{"compound": "amorphous indium gallium zinc oxide with an atomic ratio of In:Ga:Zn = 1:3:2", "system": "In atom (bonded to 5 O; 2.51 Å from the defect) at an O vacancy (charge +2; the missing O was bonded to 1 In and 2 Ga; nearest metals Ga at 2.4 Å, In at 2.5 Å, Ga at 2.5 Å, Zn at 2.9 Å and Zn at 3.3 Å)", "method": "r2SCAN meta-GGA", "remark": "such values missed their lab check, which had only other elements; a learned potential made the glass", "quadrupole coupling C_Q of ¹¹⁵In [MHz]": 265, "field-gradient asymmetry η": 0.58}
{"compound": "a-InGaO (In:Ga = 1:1)", "system": "In atom (bonded to 5 O and 1 H; to 5 O without the defect; 2.02 Å from the defect) at interstitial H (charge -1; as H on metal; nearest metals In at 1.8 Å, In at 2.0 Å, Ga at 3.1 Å, Ga at 3.5 Å and Ga at 3.7 Å)", "method": "LAK on r2SCAN geometries", "remark": "such values missed their lab check, which had only other elements; a learned potential made the glass; usually not the lowest form at this charge", "quadrupole coupling C_Q of ¹¹⁵In [MHz]": 220}